DFT results

(1 0 0)-oriented CdSnWO6 surface [P42nm], slab thickness = 9.7 Å by HISS => ionization potential 9.41 eV